First-principles data

## rhombohedral AsP (R-3m, no. 166)
rVV10 results
density of states within about 0.2 eV of the Fermi energy: 0.138 states/eV per atom

## monoclinic C8Si5Ti3 (Pm, no. 6)
r2SCAN+D3(BJ)-ATM results
calculated width of the largest electronic gap close to EF: 1.379 eV
calculated energy of the lowest unoccupied state relative to the highest occupied state: 1.379 eV

## Co5GeSi4 (P4/m), (101) surface, 9.7 Å film
DFT-PBEsol results
electron work function: 4.76 eV

## monoclinic AsNaS2 (Cc, no. 9), point defect Cl_{S} (4-fold site), 1 in every 16 substituted
PBEsol+SOC results
total spin magnetic moment of the cell: 0.996 Bohr magnetons
maximum site-projected spin moment: 0.260 Bohr magnetons
maximum absolute site-resolved orbital moment m_orb: 0.005 Bohr magnetons

## (11-20) delta-Al3Pd2 surface, 8.4 Å thick layer
DFT (LDA) results
remark: doubtful: the k-mesh, or the interpolation on it, may be too coarse
density of states within about 0.2 eV of the Fermi energy: 0.395 states/eV per atom

## rhombohedral C7Hf3Ta4 (R-3m, no. 166)
MACE-MPA-0 (machine-learned potential) results
incompressibility: 336 GPa

## orthorhombic BrCs2Hg (Cmcm, no. 63)
DFT-r2SCAN results
density of states within about 0.2 eV of the Fermi energy: 0.495 states/eV per atom

## tetragonal TeV2 (P4/nmm, no. 129), point defect Se_{Te}, 1 in every 8 substituted
rVV10 results
substitutional energy: -0.84 eV

## (001) orthorhombic AgBaMg surface (Pnma, no. 62), 13.5 Å thick layer
r2SCAN+SOC results
density of states within about 0.2 eV of the Fermi energy: 0.728 states/eV per atom

## orthorhombic AgMn2Pt (F222, no. 22)
HISS results
mean atomic volume: 16.5 Å3/atom

## Pd3InAs (P1), neutral Pd vacancy (site 6 of 6), 30-atom cell, from the pure elements
DFT-HSE06 results
remark: doubtful: it includes the strain energy of another functional's geometry
ΔEf: 1.63 eV

## (10-10) hexagonal AuIn2La3Mg3 surface (P-62m, no. 189), 19.9 Å thick layer
BLYP results
electron work function: 2.09 eV